rhombohedral ordered In0.4Ga0.6As (R3m) (in the In2Ga3P5 lattice) was studied in DFT-PBEsol, where its mean distance to the nearest neighbour equals 2.408 Å and its mean distance from the As site to its 4 nearest neighbours equals 2.436 Å.

orthorhombic Al5InP2As4 (Pmm2) was studied in DFT-PBEsol, where its mean electron effective mass equals 0.30 electron masses.